Computed values

- Ca2CdP2 (Cmc21), start: r²SCAN, carriers: electrons: G0W0@r2SCAN, with spin-orbit coupling where it matters, averaged at 300 K, over all directions mean electron mass by G0W0 0.21 mₑ